DFT results

| compound | space group | system | functional | enthalpy of formation [eV per atom] | experimental value |
|---|---|---|---|---|---|
| trigonal KHf12B16Bi7 | P3m1, No. 156 | - | r2SCAN+rVV10 | -0.77 | - |
| Li3NbS4 | I-43m | - | r2SCAN+rVV10 | -1.36 | - |
| tetragonal MgSc6Hf(AsO4)8 | I-42m, No. 121 | - | r²SCAN | -2.42 | - |
| rhombohedral V5Al2C3 | R-3m, No. 166 | - | r²SCAN | -0.60 | - |
| monoclinic LiSr2Mg2GaN4 | C2/m, No. 12 | - | r²SCAN | -0.79 | - |
| cubic MgTiOsIr | F-43m, No. 216 | - | r²SCAN | -0.50 | - |
| monoclinic K2HgB3CN2 | C2, No. 5 | - | r2SCAN+rVV10 | -0.72 | - |
| cubic PtGaAl | F-43m, No. 216 | - | r²SCAN | -0.81 | - |
| triclinic Y16MnGa15O48 | P1, No. 1 | - | r2SCANh | -2.99 | - |
| orthorhombic LiFeB4 | Pbam, No. 55 | spin-paired calculation | r²SCAN | -0.11 | - |
| monoclinic TlBiO2 | C2/c, No. 15 | - | r²SCAN | -1.05 | - |
| orthorhombic MoB2O6 | Pnma, No. 62 | - | r²SCAN | -2.29 | - |
| YGeTe3 | R-3 | - | r²SCAN | -0.89 | - |
| rhombohedral GaTi32O16 | R3m, No. 160 | - | r²SCAN | -1.92 | - |
| monoclinic Li3Mo4O8 | P2, No. 3 | - | r2SCAN+U | -2.00 | - |
| rhombohedral Sb4Te3 | R-3m, No. 166 | - | r2SCAN+rVV10 | -0.09 | - |
| orthorhombic CuGaO2 | Pna21, No. 33 | - | r²SCAN | -1.34 | - |
| HgS | Pnma | - | rev-vdW-DF2 | -0.14 | HgS (red, P3121): formation enthalpy -13.9 kcal/mol (298 K) |
| TaSi2N4 | P-6m2 | - | r²SCAN | -1.18 | - |
| tetragonal Ba2CaO2I2 | I4/mmm, No. 139 | - | r²SCAN | -2.62 | - |
| orthorhombic La4Pd3Cu | Pmm2, No. 25 | - | r²SCAN | -0.67 | - |
| tetragonal TiCl2F2 | I41/a, No. 88 | - | r²SCAN | -2.73 | - |
| cubic Mo3Sb | Pm-3n, No. 223 | - | r²SCAN | 0.11 | - |
| monoclinic Mg4Zn4P12ON24 | Cm, No. 8 | - | r2SCAN+rVV10 | -0.79 | - |